Calculations on a substitutional Cr impurity at the Ga site in GaAs (charge 0, spin 3/2, about C3v symmetry, nucleus: As with 3 Ga at 2.44 to 2.47 Å and 1 Cr at 2.46 Å, 2.46 Å from the atom with the most spin, mean of 3 alike) with r2SCAN on HSE06 geometries (remark: the isotropic part lacks core polarization; in a test radical the isotropic part was over 25% off the all-electron value) yield a ⁷⁵As isotropic hfcc of -39.7 MHz and an axial component T of the As-75 hyperfine tensor (A∥ = a_iso + 2T) of -14.1 MHz.